Crystal & Space group & Case & Method & Remark & Result \\
\hline
orthorhombic TiCoP (0 1 0) surface & Pnma & film thickness 3.5 Å & r2SCAN+rVV10 & - & E$_{vac}$ − E$_{F}$ 4.44 eV \\
cubic CuBC$_{4}$N$_{4}$ (copper(I) tetracyanoborate) & P$\bar{4}$3m & Cl$_\text{C}$ center, site fraction 1/16 & DFT (PBEsol) & - & unit-cell edge length a 5.378 Å; average distance from the impurity site to its closest neighbour 1.627 Å; change in cell volume per atom 0.380 % \\
rhombohedral In$_{7}$P$_{6}$As & R3m & - & PET-OMAD-S (machine-learned potential) & - & formation energy from the elements -0.20 eV/atom \\
KNa$_{2}$P & - & (110) slab, roughly 8 angstroms thick, using the ordered phase's crystallographic axes, outermost sodium atoms replaced by lithium & PBEsol+D3(BJ) & - & electron affinity 2.93 eV \\
monoclinic MgSiPAs (0 1 0) surface & Cc & film thickness 4.1 Å & DFT (r2SCAN) & - & IP 5.75 eV \\
Au$_{5}$Ag & - & (10$\bar{1}$0) slab, thickness ≈ 9 Å, indexed as {11-20} in the underlying hexagonal cell, Mg substituted for the outermost Au & DFT (PBEsol) & doubtful & near-Fermi-level density of states (DOS, window half-width ≈ 0.2 eV) 0.370 states/eV per atom \\
orthorhombic FrPbBi (0 1 0) surface & Imm2 & film thickness 7.2 Å & DFT (PBEsol) & - & specific surface energy 0.18 J m-2 \\
monoclinic PbSnSSe (0 1 0) surface & Cm & film thickness 6.3 Å & hybrid DFT (HSE06) & - & avg. NN distance r$_{NN}$ 2.633 Å; film thickness measured between the outermost atomic centers 4.127 Å; shortest interatomic distance 2.392 Å \\